First-principles data

## bare RuAl(110), ordered monolayer of the phosphonic acid C11H23O3P (R-PO(OH)2 → RPO3H* + ½ H2, R = undec-10-enyl)
BEEF-vdW on rev-vdW-DF2 geometries results
remark: this kind of calculation missed its lab check; r2SCAN+rVV10's magnetism here may be an artefact
preferred areal density based on per-molecule energy (3.19 versus 3.99): 3.19 molecules/nm²

## clean Nb(110) single-crystal surface, ordered monolayer of the phosphonic acid C18H39O3P (R-PO(OH)2 → RPO3H* + ½ H2, R = octadecyl)
r2SCAN+rVV10 on rev-vdW-DF2 geometries results
remark: this kind of calculation missed its lab check
packing density with the lowest energy per molecule among 3.72, 4.34 and 5.21: 3.72 molecules/nm²

## bare AlN(10-10) surface, ordered monolayer of the carboxylic acid C13H23F3O2 (R-COOH → RCOO* + H*, R = 12,12,12-trifluorododecyl, H* on a surface anion)
BEEF-vdW on rev-vdW-DF2 geometries results
remark: this kind of calculation missed its lab check
packing density with the lowest energy per molecule among 2.59, 3.24 and 4.32: 3.24 molecules/nm²

## bare m-HfO2(-111) surface, ordered monolayer of the phosphonic acid C7H9O3P (R-PO(OH)2 → RPO3H* + H*, R = benzyl, H* on a surface anion)
optB88-vdW on rev-vdW-DF2 geometries results
remark: this kind of calculation missed its lab check; at one density or more, a proton has passed between the heads, so the equation gives their average form; at one density or more, protons moved, so the layer isn't quite the equation's product
preferred areal density based on per-molecule energy (2.29 versus 4.58): 2.29 molecules/nm²

## clean Ta(110) single-crystal surface, ordered monolayer of the sulfonic acid C18H38O3S (R-SO3H → RSO3* + ½ H2, R = octadecyl)
r2SCAN+rVV10 on rev-vdW-DF2 geometries results
remark: this kind of calculation missed its lab check
packing density with the lowest energy per molecule among 3.72, 4.35 and 5.21: 3.72 molecules/nm²

## bare monoclinic WO3(001), ordered monolayer of the phosphonic acid C11H23O3P (R-PO(OH)2 → RPO3H* + H*, R = undec-10-enyl, H* on a surface anion)
optB88-vdW on rev-vdW-DF2 geometries results
remark: this kind of calculation missed its lab check; at one density or more, protons moved, so the layer isn't quite the equation's product
preferred areal density based on per-molecule energy (1.84 versus 3.69): 3.69 molecules/nm²

## clean β-Ga2O3 (010) surface, ordered monolayer of the amine C4H11N (R-NH2 → RNH2*, R = butyl)
optB88-vdW on rev-vdW-DF2 geometries results
remark: this kind of calculation missed its lab check; at one density or more, includes a rearrangement of the surface
packing density with the lowest energy per molecule among 1.46, 2.91 and 4.37: 1.46 molecules/nm²

## clean Au(111) single-crystal surface, ordered monolayer of the carboxylic acid C3H6O2 (R-COOH → RCOO* + ½ H2, R = ethyl)
BEEF-vdW on rev-vdW-DF2 geometries results
remark: this kind of calculation missed its lab check; without the herringbone reconstruction
packing density with the lowest energy per molecule among 3.92, 4.58 and 5.49: 4.58 molecules/nm²

## bare θ-TaN(0001), ending in Ta, ordered monolayer of the amine C8H19N (R-NH2 → RNH2*, R = octyl)
BEEF-vdW on rev-vdW-DF2 geometries results
remark: this kind of calculation missed its lab check
packing density with the lowest energy per molecule among 3.84, 4.48 and 5.38: 4.48 molecules/nm²

## clean Pt(111) single-crystal surface, ordered monolayer of the thiol C7H8S (R-SH → RS* + ½ H2, R = benzyl)
optB88-vdW on rev-vdW-DF2 geometries results
remark: this kind of calculation missed its lab check
packing density with the lowest energy per molecule among 3.75, 4.28 and 5: 3.75 molecules/nm²

## bare tetragonal SrTiO3(001), TiO2-ended, ordered monolayer of the phosphonic acid C10H6F17O3P (R-PO(OH)2 → RPO3H* + H*, R = 1H,1H,2H,2H-perfluorodecyl, H* on a surface anion)
BEEF-vdW on rev-vdW-DF2 geometries results
remark: this kind of calculation missed its lab check
packing density with the lowest energy per molecule among 1.65, 2.2 and 3.3: 3.30 molecules/nm²

## clean Ru(0001) single-crystal surface, ordered monolayer of the alcohol C10H5F17O (R-OH → RO* + ½ H2, R = 1H,1H,2H,2H-perfluorodecyl)
rev-vdW-DF2 results
remark: this kind of calculation missed its lab check
packing density with the lowest energy per molecule among 2.27, 2.65 and 3.17: 2.65 molecules/nm²